Calculated properties

crystal  symmetry  system  expt.  functional  remark  result
Zn2GeSiN4  P2_1  -  -  WC  -  calculated Eg 2.4 eV
ordered Bi2S1.5Te1.5  -  nanosheet, uniaxially strained in-plane by +2%, normal to a shortest lattice vector  -  PET-OMAD-S (machine-learned potential)  -  E_strain 1.679 meV atom⁻¹; 2D uniaxial stress σ (positive in tension) 0.899 N/m
V3Co2NiSi3  P3m1  -  -  DFT (r2SCAN)  -  atomic volume 13 Å³ per atom
LiMgPtSn  F-43m  -  -  optB88-vdW  -  density of electronic states g(E) within roughly 0.2 eV on either side of the Fermi level 0.279 states/eV per atom
BaSrRu2O6  Imm2  -  -  SevenNet-l3i5 (machine-learned potential)  without LO-TO splitting  top zone-centre optical mode 542 1/cm
HfGeO4  Cmmm  -  -  DFT (r2SCAN)  -  enthalpy of formation -2.7 eV atom⁻¹
MgCdZnO3  P3m1  -1% (11-20) biaxial strain  -  DFT (LDA)  -  E_strain 1.970 meV atom⁻¹; ⟨σ∥⟩ (tension positive) -3.015 GPa
alpha-SnO  -  +2.4% strain along [001], no Poisson relaxation  -  PBE+D3(BJ)  -  average nearest-neighbor distance 2.246 Å; smallest first-neighbour distance of tin 2.246 Å; distance from tin to the furthest atom in its first coordination sphere 2.246 Å
ordered GaAs0.6Sb0.4  R3m  (11-20) plane strained biaxially by +3.6%, remaining dimensions unchanged  -  DFT-PBEsol  -  E_strain 25.91 meV atom⁻¹; ⟨σ∥⟩ (tension positive) 4.446 GPa
MgCdCl4  -  sheet  -  DFT-PBEsol  -  average nearest-neighbor distance 2.536 Å; out-of-plane distance between the outermost atoms 2.930 Å; lattice constant a 3.709 Å; unit-cell edge length b 12.91 Å; average of the 6 shortest interatomic distances from the Cd site 2.623 Å
NiAl4  C2/m  external pressure of 15 GPa  -  DFT (LDA)  -  density of electronic states g(E) within roughly 0.2 eV on either side of the Fermi level 0.340 states/eV per atom
ordered Sn0.5Si0.5O2  Pmma  external pressure of 6 GPa  -  DFT (r2SCAN)  -  lattice constant a 5.405 Å; unit-cell edge length b 5.583 Å; c lattice constant 8.372 Å; crystal density 2.771 g/cm³; average nearest-neighbor distance 1.681 Å; smallest first-neighbour distance of oxygen 1.585 Å
ReSSe  R3m  -  -  PBE+D3(BJ)  -  enthalpy of formation -0.2 eV atom⁻¹
spinel CdCr2Se4  Fd-3m  +1% uniaxial strain along [111]  unstrained CdCr2Se4 (spinel, Fd-3m): saturation moment per atom = 0.86 μB (4.2 K)  WC  -  net spin moment 0.9 μB per atom
Ti2VMoN4  Cm  +1.2% (010) biaxial strain  -  DFT-PBE  -  density of electronic states g(E) within roughly 0.2 eV on either side of the Fermi level 0.474 states/eV per atom; E_strain 4.032 meV atom⁻¹; ⟨σ∥⟩ (tension positive) 5.763 GPa
CaAgGaSb2  P3m1  -  -  SevenNet-0 (machine-learned potential)  -  modulus of rigidity (Hill average) 8.67 GPa; Hill-averaged Young's modulus 24.11 GPa; second-order elastic constant C11 57.30 GPa; second-order elastic constant C12 35.39 GPa; second-order elastic constant C13 30.56 GPa; second-order elastic constant C33 36.22 GPa
Yb2RbTlS2Se2  R3m  -3.6% (0001) biaxial strain  -  DFT-PBEsol  -  atomic volume 25 Å³ per atom
TiPtSi  Pnma  -1.2% biaxial strain in the (100) plane  -  DFT (r2SCAN)  -  atomic volume 15 Å³ per atom
TaWSe4  -  nanosheet  -  DFT-PBE  -  enthalpy of formation -0.7 eV atom⁻¹
K2LuCuI6  Fm-3m  -  -  DFT-PBEsol  -  calculated Eg 1.3 eV
Al3PAs2  I-4m2  +1.2% uniaxial strain parallel to [001]  -  DFT-PBE  -  average transverse strain -0.379 %
CaGe  Cmcm  -  -  DFT-PBEsol  -  atomic volume 24 Å³ per atom
CdSeMoO6  -  nanosheet  -  DFT (r2SCAN)  -  valence band maximum below the vacuum level 8.9 eV
Li2SnWTe6  R3  -  -  DFT-PBE  -  density of electronic states g(E) within roughly 0.2 eV on either side of the Fermi level 0.480 states/eV per atom